Computed values

Compound & System & Theory & Widening of the opening (mean in-plane move of the nearest atoms away from the guest) [Å] & Largest displacement of an atom of the sheet [Å] & Deformation energy of the sheet [eV] & Net spin moment [μB] \\
\hline
single Cl$_2$ molecule on freestanding graphene with a pore formed by removing one six-carbon ring and substituting O for the 6 edge atoms & permeation TS & r²SCAN+rVV10 & 0.02 & 0.05 & 0.03 & 0.00 \\